First-principles data

crystal & space group & method & colour CIELAB (L*) & colour CIELAB (a*) & colour CIELAB (b*) & colour CIELAB (C*) \\
\hline
Hf$_2$OsH$_2$ & I4/mmm, no. 139 & DFT (r2SCAN) & 72 & -1 & 1 & 2 \\
Ba2AgZn3In4 & P-4m2 & DFT (r2SCAN) & 79 & 2 & 0.00 & 2 \\
Y$_2$Ni$_5$Zn$_5$ & Pmmm, no. 47 & DFT (r2SCAN) & 81 & 0.00 & 2 & 2 \\
LaPt2Cu3 & Cmmm & DFT (r2SCAN) & 82 & -1 & 5 & 5 \\
Tb$_2$Al & Pnma, no. 62 & DFT (r2SCAN) & 78 & -2 & 4 & 5 \\
MgZn$_6$Ga$_6$ & Immm, no. 71 & DFT (r2SCAN) & 94 & 0.00 & 0.00 & 0.00 \\
WPdB & Cmcm, no. 63 & DFT (r2SCAN) & 82 & -1 & 4 & 4 \\
Sc$_6$GeP$_2$Se$_3$ & C2/m, no. 12 & DFT (r2SCAN) & 66 & 1 & 4 & 4 \\
CaNiIrGa$_2$ & I$\bar{4}$m2, no. 119 & DFT (r2SCAN) & 80 & -3 & 9 & 9 \\
Fe$_3$Ru & P4/mmm, no. 123 & DFT (r2SCAN) & 80 & 1 & 1 & 2 \\
CaLaPd$_4$Si$_4$ & P4/mmm, no. 123 & DFT (r2SCAN) & 77 & 5 & 16 & 17 \\
Ca3Ga3Al & C2/m & DFT (r2SCAN) & 78 & 0.00 & 1 & 1 \\